DFT results

We ran an estimate of the branch point (r2SCAN+rVV10) on Cd5OS4 [P-4m2] and found that its branch-point energy relative to the valence band maximum is 1.48 eV.

We ran r2SCAN+rVV10 with HSE06 band edges on Ni(001) on MgO(001) (rock salt structure) and found that its electron Schottky barrier is 3.33 eV.

We ran r2SCAN+rVV10 with HSE06 band edges on P63/mmc Ru(0001) on F-43m BeTe(110) (remark: this method failed a lab check: a barrier's change between two metals on one substrate) and found that its electron Schottky barrier is 1.13 eV and its hole Schottky barrier is 1.26 eV.

When a Zr3Re3OsBe2(100) slab [P4_322] is calculated with r2SCAN, the surface energy per unit area is 2.50 J/m².

When SrSe (100) grown on MgTe2 (100) is calculated with r2SCAN+rVV10 with HSE06 band edges, the valence band offset (SrSe relative to MgTe2) is -0.0493 eV and the conduction band offset (SrSe relative to MgTe2) is 1.15 eV.

When SnO (001) with a WO3 (001) overlayer is calculated with r2SCAN+rVV10, the interfacial work of separation is 0.554 J/m², the shortest nearest-neighbor distance across the interface is 2.98 Å and the interface dipole potential is 2.24 eV.

When Pt2Si on Si(001) is calculated with r2SCAN with HSE06 band edges, the electron Schottky barrier is 0.571 eV and the hole Schottky barrier is 0.548 eV. Experiment gives Pt2Si on Si a Schottky barrier for electrons of 0.78 eV (n-type, highest reported value).

We ran r2SCAN+rVV10 with HSE06 band edges on 1L SnS2 on a NbS2 electrode (remark: this method failed a lab check: a barrier's change between two contacts, against spectra) and found that its electron Schottky barrier is 1.22 eV and its hole Schottky barrier is 1.25 eV.